Calculated properties

With harmonic transition-state theory on r²SCAN+rVV10//rev-vdW-DF2, we obtain for CH₃CNHCH₃* dissociation to CH₃CNHCH₂* + H* on Ni-terminated δ-Ni₂Si(100) (cell axes ordered b < a < c) (remark: the same calculation in rev-vdW-DF2 missed its lab check on barriers) a log10 of the forward rate constant in s⁻¹ (200 °C) of 6.7, a log10 of the forward rate constant in s⁻¹ (300 °C) of 7.7, a log10 of the forward rate constant in s⁻¹ (400 °C) of 8.4 and a log10 of the backward rate constant in s⁻¹ (300 °C, per site at unit coverages) of 8.4. Calculations on the surface reaction Mo(C₂H₅)Cl₃(ads) + H(ads) → MoCl₃(ads) + C₂H₆(ads) on Mo(110) with harmonic transition-state theory on r²SCAN+rVV10//rev-vdW-DF2 (remark: the same calculation in rev-vdW-DF2 missed its lab check on barriers; a bond is so stretched that an adsorbate may be little more than its pieces; further bonds break past the saddle) yield a log10 of the forward rate constant in s⁻¹ (200 °C, per site at unit coverages) of 2.4, a log10 of the forward rate constant in s⁻¹ (300 °C, per site at unit coverages) of 4.8 and a log10 of the forward rate constant in s⁻¹ (400 °C, per site at unit coverages) of 6.3. With harmonic transition-state theory on optB88-vdW//rev-vdW-DF2, we obtain for the Rh(111) surface reaction step Al(CH₃)₃Cl(s) + Rh(CO)₂(s) → Al(CH₃)₂Cl(s) + Rh(CH₃)(CO)₂(s), with (s) denoting an adsorbed surface species (remark: the same calculation in rev-vdW-DF2 missed its lab check on barriers; a pose with a barely broken bond is lower; the barrier may be too low, as DFT didn't follow the whole path; only an estimate, as no saddle converged) a log10 of the forward rate constant in s⁻¹ (200 °C, per site at unit coverages) of 10.6, a log10 of the forward rate constant in s⁻¹ (300 °C, per site at unit coverages) of 10.9 and a log10 of the forward rate constant in s⁻¹ (400 °C, per site at unit coverages) of 11.1. With harmonic transition-state theory on optB88-vdW//rev-vdW-DF2, we obtain for CH₃CH₂CH₃(ads) → CH₃CHCH₃(ads) + H(ads) on CoSi(100) with mixed Co/Si termination (remark: the same calculation in rev-vdW-DF2 missed its lab check on barriers) a log10 of the forward rate constant in s⁻¹ (200 °C) of 4.5, a log10 of the forward rate constant in s⁻¹ (300 °C) of 5.7, a log10 of the forward rate constant in s⁻¹ (400 °C) of 6.6, a log10 of the backward rate constant in s⁻¹ (300 °C, per site at unit coverages) of 9.0 and a log10 of the reaction probability per collision from the gas (300 °C) of -4.9. Calculations on the reaction NbH2(Cp)* → NbH(Cp)* + H* on Si-terminated NbSi2(10-12) with harmonic transition-state theory on rev-vdW-DF2 (remark: this method missed its lab check on barriers; the surface itself rearranges) yield a log10 of the forward rate constant in s⁻¹ (200 °C) of 10.7, a log10 of the forward rate constant in s⁻¹ (300 °C) of 11.2 and a log10 of the forward rate constant in s⁻¹ (400 °C) of 11.5. With harmonic transition-state theory on r²SCAN+rVV10//rev-vdW-DF2, we obtain for H₂O* → OH* + H* on Ru(10-15) precovered with 8.9 O/nm² (in-plane cell area 1.35 nm²) (remark: the same calculation in rev-vdW-DF2 missed its lab check on clean surfaces' barriers; the layer rearranges into a higher form than its reference, and a lower one may exist; the search may have missed a lower arrangement of the layer) a log10 of the forward rate constant in s⁻¹ (200 °C) of -0.4, a log10 of the forward rate constant in s⁻¹ (300 °C) of 2.0, a log10 of the forward rate constant in s⁻¹ (400 °C) of 3.8, a log10 of the backward rate constant in s⁻¹ (300 °C, per site at unit coverages) of 4.5 and a log10 of the reaction probability per collision from the gas (300 °C, if the layer doesn't block it) of -5.5. With harmonic transition-state theory on optB88-vdW//rev-vdW-DF2, we obtain for surface decomposition of CH₃CCH₂* to CH₂CCH₂* + H* on the Al termination of RuAl(100) (remark: the same calculation in rev-vdW-DF2 missed its lab check on barriers) a log10 of the forward rate constant in s⁻¹ (200 °C) of 0.5, a log10 of the forward rate constant in s⁻¹ (300 °C) of 2.5, a log10 of the forward rate constant in s⁻¹ (400 °C) of 3.9 and a log10 of the backward rate constant in s⁻¹ (300 °C, per site at unit coverages) of 3.1. With harmonic transition-state theory on RPBE//rev-vdW-DF2, we obtain for the reaction Ti(cyclo[CCHCHCHCHCH])* → Ti* + cyclo[CCHCHCHCHCH]* on Al-terminated γ-TiAl(110) (remark: may include the slab's own magnetism; no saddle was found on the path) a log10 of the forward rate constant in s⁻¹ (200 °C) of -1.4, a log10 of the forward rate constant in s⁻¹ (300 °C) of 1.4 and a log10 of the forward rate constant in s⁻¹ (400 °C) of 3.4. With harmonic transition-state theory on r²SCAN+rVV10//rev-vdW-DF2, we obtain for the reaction SiClN(C(CH3)(NCH(CH3)2))(CH(CH3)2)* → SiN(C(CH3)(NCH(CH3)2))(CH(CH3)2)* + Cl* on Ni/Si-terminated NiSi(111) (remark: the same calculation in rev-vdW-DF2 missed its lab check on barriers; the surface itself rearranges) a log10 of the forward rate constant in s⁻¹ (200 °C) of 9.8, a log10 of the forward rate constant in s⁻¹ (300 °C) of 10.4 and a log10 of the forward rate constant in s⁻¹ (400 °C) of 10.8. Calculations on the ligand dissociation step Al(L)Cl* → AlCl* + L* (L = N,N'-dimethylacetamidinate) on the Al/Ir-terminated IrAl(110) slab (Me-amd: N,N'-dimethylacetamidinate) with harmonic transition-state theory on optB88-vdW//rev-vdW-DF2 (remark: the same calculation in rev-vdW-DF2 missed its lab check on barriers) yield a log10 of the forward rate constant in s⁻¹ (200 °C) of 9.4, a log10 of the forward rate constant in s⁻¹ (300 °C) of 10.0, a log10 of the forward rate constant in s⁻¹ (400 °C) of 10.5 and a log10 of the backward rate constant in s⁻¹ (300 °C, per site at unit coverages) of 11.4. With harmonic transition-state theory on optB88-vdW//rev-vdW-DF2, we obtain for the reaction TiCl4* → TiCl3* + Cl* on N/Ti-terminated TiN(100) (remark: the same calculation in rev-vdW-DF2 missed its lab check on barriers) a log10 of the forward rate constant in s⁻¹ (200 °C) of 0.5, a log10 of the forward rate constant in s⁻¹ (300 °C) of 2.8, a log10 of the forward rate constant in s⁻¹ (400 °C) of 4.3, a log10 of the backward rate constant in s⁻¹ (300 °C, per site at unit coverages) of 9.5 and a log10 of the reaction probability per collision from the gas (300 °C) of 0.0. With harmonic transition-state theory on rev-vdW-DF2, we obtain for the reaction cyclo[CH(SiCl3)CHCHCHCH]* → cyclo[CH(SiCl2)CHCHCHCH]* + Cl* on Si-terminated C49-TiSi2(021) (axes a < c < b) (remark: this method missed its lab check on barriers; DFT didn't follow the whole path) a log10 of the forward rate constant in s⁻¹ (200 °C) of 4.3, a log10 of the forward rate constant in s⁻¹ (300 °C) of 5.4, a log10 of the forward rate constant in s⁻¹ (400 °C) of 6.2, a log10 of the backward rate constant in s⁻¹ (300 °C, per site at unit coverages) of -1.9 and a log10 of the reaction probability per collision from the gas (300 °C) of -3.6. Calculations on surface decomposition of SiH₂CH₃* to SiHCH₃* + H* on the Si termination of tetragonal-phase WSi₂(112) with harmonic transition-state theory on r²SCAN+rVV10//rev-vdW-DF2 (remark: the same calculation in rev-vdW-DF2 missed its lab check on barriers; the saddle has no imaginary mode on a rigid slab) yield a log10 of the forward rate constant in s⁻¹ (200 °C) of 10.4, a log10 of the forward rate constant in s⁻¹ (300 °C) of 10.6, a log10 of the forward rate constant in s⁻¹ (400 °C) of 10.8 and a log10 of the backward rate constant in s⁻¹ (300 °C, per site at unit coverages) of 6.7. With harmonic transition-state theory on r²SCAN+rVV10//rev-vdW-DF2, we obtain for the reaction Ir(CH2CHCH2)3* → Ir(CH2CHCH2)2* + CH2CHCH2* on Ir(211) (remark: the same calculation in rev-vdW-DF2 missed its lab check on barriers) a log10 of the forward rate constant in s⁻¹ (200 °C) of 10.7, a log10 of the forward rate constant in s⁻¹ (300 °C) of 11.1, a log10 of the forward rate constant in s⁻¹ (400 °C) of 11.4, a log10 of the backward rate constant in s⁻¹ (300 °C, per site at unit coverages) of -3.1 and a log10 of the reaction probability per collision from the gas (300 °C) of 0.0. Calculations on the surface reaction RhCl(CO)₂* + AlI₃* ⟶ AlClI₃* + Rh(CO)₂* on the Al/Rh-terminated RhAl(110) slab with harmonic transition-state theory on RPBE//rev-vdW-DF2 (remark: close to its periodic image, so may depend on the cell's size; no saddle, as the path falls straight to the products) yield a log10 of the forward rate constant in s⁻¹ (200 °C, per site at unit coverages) of -7.0, a log10 of the forward rate constant in s⁻¹ (300 °C, per site at unit coverages) of -3.5, a log10 of the forward rate constant in s⁻¹ (400 °C, per site at unit coverages) of -1.1 and a log10 of the backward rate constant in s⁻¹ (300 °C, per site at unit coverages) of -8.5. Calculations on the reaction Ta(N(CH3)2)3(NH)* → Ta(N(CH3)2)2(NH)* + N(CH3)2* on N-terminated ε-TaN(10-11) with harmonic transition-state theory on rev-vdW-DF2 (remark: this method missed its lab check on barriers; no saddle was found on the path) yield a log10 of the forward rate constant in s⁻¹ (200 °C) of 9.1, a log10 of the forward rate constant in s⁻¹ (300 °C) of 10.0, a log10 of the forward rate constant in s⁻¹ (400 °C) of 10.7 and a log10 of the backward rate constant in s⁻¹ (300 °C, per site at unit coverages) of 0.4. Calculations on the AlH(CH₃)₂* + TiI₄* → AlH(CH₃)₂I* + TiI₃* step on the (110) surface of Al₃Ti with Al termination with harmonic transition-state theory on rev-vdW-DF2 (remark: this method missed its lab check on barriers) yield a log10 of the forward rate constant in s⁻¹ (200 °C, per site at unit coverages) of 11.7, a log10 of the forward rate constant in s⁻¹ (300 °C, per site at unit coverages) of 11.9 and a log10 of the forward rate constant in s⁻¹ (400 °C, per site at unit coverages) of 12.1. Calculations on the loss of Br from Al(N(CH₃)₂)3Br* to form Al(N(CH₃)₂)3* + Br* on the Al₃Sc(111) facet with a mixed aluminum–scandium top layer with harmonic transition-state theory on optB88-vdW//rev-vdW-DF2 (remark: the same calculation in rev-vdW-DF2 missed its lab check on barriers) yield a log10 of the forward rate constant in s⁻¹ (200 °C) of 8.2, a log10 of the forward rate constant in s⁻¹ (300 °C) of 9.3, a log10 of the forward rate constant in s⁻¹ (400 °C) of 10.1 and a log10 of the backward rate constant in s⁻¹ (300 °C, per site at unit coverages) of 5.5. Calculations on the reaction TiBr4* + SiCl3* → TiBr3* + SiBrCl3* on Si-terminated TiSi(210) (axes b < c < a) with harmonic transition-state theory on r²SCAN+rVV10//rev-vdW-DF2 (remark: the same calculation in rev-vdW-DF2 missed its lab check on barriers; close to its periodic image, so may depend on the cell's size; a lower path, on which other bonds change too, may exist; the barrier may be too low, as DFT didn't follow the whole path) yield a log10 of the forward rate constant in s⁻¹ (200 °C, per site at unit coverages) of -6.4, a log10 of the forward rate constant in s⁻¹ (300 °C, per site at unit coverages) of -3.2, a log10 of the forward rate constant in s⁻¹ (400 °C, per site at unit coverages) of -0.9 and a log10 of the backward rate constant in s⁻¹ (300 °C, per site at unit coverages) of 7.7. With harmonic transition-state theory on rev-vdW-DF2, we obtain for decomposition of adsorbed BHOH to adsorbed BH and adsorbed OH on the W(110) surface (remark: this method missed its lab check on barriers) a log10 of the forward rate constant in s⁻¹ (200 °C) of 2.7, a log10 of the forward rate constant in s⁻¹ (300 °C) of 4.4, a log10 of the forward rate constant in s⁻¹ (400 °C) of 5.6 and a log10 of the backward rate constant in s⁻¹ (300 °C, per site at unit coverages) of 3.6. Calculations on CH₃CH(CH)CH₃(ads) → CH₃CH(C)CH₃(ads) + H(ads) on CoAl(110) with mixed Al/Co termination with harmonic transition-state theory on r²SCAN+rVV10//rev-vdW-DF2 (remark: the same calculation in rev-vdW-DF2 missed its lab check on barriers; the slab's lower magnetic state isn't used) yield a log10 of the forward rate constant in s⁻¹ (200 °C) of 13.0, a log10 of the forward rate constant in s⁻¹ (300 °C) of 13.0, a log10 of the forward rate constant in s⁻¹ (400 °C) of 13.0 and a log10 of the backward rate constant in s⁻¹ (300 °C, per site at unit coverages) of 5.9. With harmonic transition-state theory on optB88-vdW//rev-vdW-DF2, we obtain for CN* → C* + N* on the Si-terminated (111) surface of NiSi₂ (remark: the same calculation in rev-vdW-DF2 missed its lab check on barriers; the surface itself rearranges; a much lower path may exist) a log10 of the forward rate constant in s⁻¹ (200 °C) of -17.8, a log10 of the forward rate constant in s⁻¹ (300 °C) of -12.7 and a log10 of the forward rate constant in s⁻¹ (400 °C) of -9.1. With harmonic transition-state theory on RPBE//rev-vdW-DF2, we obtain for surface decomposition of SiHF₂* to SiHF* + F* on the Si termination of tetragonal-phase MoSi₂(112) (remark: the saddle is mainly another motion than the bond's breaking) a log10 of the forward rate constant in s⁻¹ (200 °C) of 4.9, a log10 of the forward rate constant in s⁻¹ (300 °C) of 6.2, a log10 of the forward rate constant in s⁻¹ (400 °C) of 7.0 and a log10 of the backward rate constant in s⁻¹ (300 °C, per site at unit coverages) of 6.2. Calculations on the reaction SiCH3* + H* → CH4* + Si* on Si-terminated Mo3Si(110) with harmonic transition-state theory on RPBE//rev-vdW-DF2 yield a log10 of the forward rate constant in s⁻¹ (200 °C, per site at unit coverages) of -5.9, a log10 of the forward rate constant in s⁻¹ (300 °C, per site at unit coverages) of -2.6, a log10 of the forward rate constant in s⁻¹ (400 °C, per site at unit coverages) of -0.2 and a log10 of the backward rate constant in s⁻¹ (300 °C, per site at unit coverages) of -6.4.